ScCu2InO4 (C2/m, no. 12), (010) surface, 6.5 Å thin film / HSEsol / electron affinity 3.3 eV